Simulation summary

HSE predicts that ZnTl$_{3}$AsSe$_{4}$ (P1) has a theoretical min. direct gap of 0.766 eV.

DFT-LDA gives GaAl$_{5}$As$_{6}$ (Pmm2) a theoretical min. direct gap of 1.301 eV.

DFT-LDA predicts that Sn$_{3}$Br$_{4}$I$_{2}$ (P$\bar{3}$m1) (under biaxial strain of +1% in the (0001) plane) has a theoretical min. direct gap of 1.785 eV.

DD-RSH-CAM predicts that hexagonal SrNiO$_{3}$ (P6$_{3}$/mmc) (under biaxial strain of +1.6% in the (11$\bar{2}$0) plane) has a theoretical min. direct gap of 4.260 eV.